[MACE-MPA-0+D3(BJ) (machine-learned potential)] SnGe3O8 [P2/m], Se substituting for O (site 3 of 4), 1 in 32: substitution energy E_sub = 5.47 eV
[DFT-LDA] A15 V3Ge [Pm-3n], antimony-on-germanium substitution, substitution level 1/8: D(E) averaged from about 0.4 eV below to about 0.4 eV above E_F = 1.265 states/eV per atom